First-principles data

YVO₄ (I4₁/amd) by r2SCAN+U → bulk modulus 140 GPa; vs experiment: bulk modulus 138 GPa